When zinc blende GaN co-doped with 4.17% Be and 4.17% Si on the cation sites (stress-free, Ga$_{44}$Be$_{2}$Si$_{2}$N$_{48}$ SQS supercell, one configuration) is calculated with DFT-PBEsol (remark: not checked against measurements), the total energy difference with respect to the wurtzite phase is 15.2 meV per formula unit.

When zincblende AlN containing substitutional Ti (2.08 at.%, cation basis) and C (2.08 at.%, anion basis) (stress-free, Al$_{47}$TiCN$_{47}$ SQS supercell, one configuration) is calculated with DFT-PBEsol (remark: not checked against measurements), the total energy difference with respect to the wurtzite phase is 46.1 meV per formula unit.

We ran HSE06 on r2SCAN+rVV10 geometries on layered hexagonal (held flat) ZnO with Mn on 25% of the cation sites (stress-free, one quasi-random Zn36Mn12O48 cell) (remark: not checked against measurements; an electronic state is unsure; a structure has almost no gap, so the k-mesh may be too coarse; sensitive to the k-mesh or electronic state) and found that its total energy difference with respect to the wurtzite phase is 102.8 meV per formula unit.

We ran DFT-r2SCAN on layered hexagonal (held flat) Al0.67Sc0.33N with Hf on 8.33% of the cation sites and C on 8.33% of the anion sites (stress-free, one quasi-random Al28Sc16Hf4C4N44 cell) (remark: not checked against measurements) and found that its total energy difference with respect to the wurtzite phase is 79.1 meV per formula unit.

We ran HSE06 on r2SCAN+rVV10 geometries on beryllium and silicon co-doped GaN, rocksalt phase, at 12.5% and 12.5% of the cation sites, respectively (stress-free, Ga$_{36}$Be$_{6}$Si$_{6}$N$_{48}$ SQS supercell, one configuration) (remark: the same calculation in r2SCAN+rVV10 missed its lab check) and found that its total energy difference with respect to the wurtzite phase is 912.1 meV per formula unit.

We ran HSE06 on r2SCAN+rVV10 geometries on zinc blende ZnO with Li on 4.17% of the cation sites and Sc on 4.17% of the cation sites (stress-free, one quasi-random Zn44Li2Sc2O48 cell) (remark: not checked against measurements) and found that its total energy difference with respect to the wurtzite phase is 33.8 meV per formula unit.

We ran DFT-PBEsol on rock salt AlN with Sb on 8.33% of the cation sites (stress-free, one quasi-random Al44Sb4N48 cell) (remark: the same calculation in r2SCAN+rVV10 missed its lab check) and found that its total energy difference with respect to the wurtzite phase is 331.8 meV per formula unit.

We ran r2SCAN+rVV10 on calcium and tin co-doped AlN, rocksalt phase, at 4.17% and 4.17% of the cation sites, respectively (stress-free, Al$_{44}$Ca$_{2}$Sn$_{2}$N$_{48}$ SQS supercell, one configuration) (remark: this method missed its lab check) and found that its total energy difference with respect to the wurtzite phase is 340.7 meV per formula unit.

When calcium and tin co-doped AlN, rocksalt phase, at 12.5% and 12.5% of the cation sites, respectively (stress-free, Al$_{36}$Ca$_{6}$Sn$_{6}$N$_{48}$ SQS supercell, one configuration) is calculated with HSE06 on r2SCAN+rVV10 geometries (remark: the same calculation in r2SCAN+rVV10 missed its lab check), the total energy difference with respect to the wurtzite phase is 358.8 meV per formula unit.

When layered hexagonal (held flat) AlN with Mg on 12.5% of the cation sites and Zr on 12.5% of the cation sites, with the dopants filling adjacent basal planes in turn (stress-free, Al36Mg6Zr6N48 cell) is calculated with HSE06 on r2SCAN+rVV10 geometries (remark: not checked against measurements), the total energy difference with respect to the wurtzite phase is 160.9 meV per formula unit.

When boron and yttrium co-doped AlN, hexagonal BN-like polymorph with planarity enforced, 4.17% and 4.17% of cation sites respectively (stress-free, Al$_{44}$B$_{2}$Y$_{2}$N$_{48}$ SQS supercell, one configuration) is calculated with HSE06 on r2SCAN+rVV10 geometries (remark: not checked against measurements), the total energy difference with respect to the wurtzite phase is 259.4 meV per formula unit.

When zinc blende ZnS with Ca on 16.7% of the cation sites (stress-free, one quasi-random Zn40Ca8S48 cell) is calculated with DFT-PBEsol (remark: not checked against measurements), the total energy difference with respect to the wurtzite phase is 8.7 meV per formula unit.

We ran DFT (LDA) on lithium and titanium co-doped GaN, hexagonal BN-like polymorph with planarity enforced, 8.33% and 16.7% of cation sites respectively (stress-free, Ga$_{36}$Ti$_{8}$Li$_{4}$N$_{48}$ SQS supercell, one configuration) (remark: not checked against measurements) and found that its total energy difference with respect to the wurtzite phase is 268.0 meV per formula unit.

We ran r2SCAN+rVV10 on magnesium and tin co-doped GaN, hexagonal BN-like polymorph with planarity enforced, 4.17% and 4.17% of cation sites respectively (stress-free, Ga$_{44}$Mg$_{2}$Sn$_{2}$N$_{48}$ SQS supercell, one configuration) (remark: not checked against measurements) and found that its total energy difference with respect to the wurtzite phase is 450.3 meV per formula unit.

We ran DFT-r2SCAN on rocksalt-structured ZnS with substitutional Mg at a cation fraction of 50% (stress-free, Zn$_{24}$Mg$_{24}$S$_{48}$ SQS supercell, one configuration) (remark: the same calculation in r2SCAN+rVV10 missed its lab check) and found that its total energy difference with respect to the wurtzite phase is 284.1 meV per formula unit.

When rock salt AlN with Si on 2.08% of the cation sites and C on 2.08% of the anion sites (stress-free, one quasi-random Al47SiCN47 cell) is calculated with HSE06 on r2SCAN+rVV10 geometries (remark: the same calculation in r2SCAN+rVV10 missed its lab check), the total energy difference with respect to the wurtzite phase is 316.9 meV per formula unit.